Formula, Symmetry, Case, Theory, Remark, ²⁹Si A-tensor principal component of least magnitude [MHz], ²⁹Si hyperfine parameter A2 (principal values ordered by magnitude) [MHz], Largest-magnitude principal value of the ²⁹Si hyperfine tensor [MHz]
diamond cubic Si, -, "interstitial cobalt (Co_i), charge 0, spin 1/2, about D3d symmetry, nucleus: Si with 4 Si at 2.36 Å, 5.88 Å from the atom with the most spin, mean of 2 alike", HSE06, not HSE06's ground state; the isotropic part lacks core polarization, -0.90, -0.90, -1.99
beta-Si3N4, P63/m, "Hf on Si's site next to interstitial O, charge -1, spin 1/2, about C1 symmetry, nucleus: Si with 4 N at 1.70 to 1.74 Å, 2.98 Å from the atom with the most spin", HSE06, this charge is never the stable one; the isotropic part lacks core polarization, 14.6, 16.7, 17.9
alpha-quartz SiO2, P3221, "sulfur-hafnium pair (S_O–Hf_Si), charge +1, spin 1/2, about C1 symmetry, nucleus: Si with 3 O at 1.60 Å and 1 S at 2.13 Å, 2.13 Å from the atom with the most spin", HSE06, the isotropic part lacks core polarization, 25.6, 26.3, 27.5
4H-SiC, P63mc, "F on C's site next to P on C's site, 4H polytype, charge +1, spin 1/2, on the quasi-cubic site of C and the quasi-cubic site of C, about C1 symmetry, nucleus: Si with 4 C at 1.87 to 1.90 Å, 2.98 Å from the atom with the most spin", HSE06, the isotropic part lacks core polarization, -21.5, -22.2, -25.2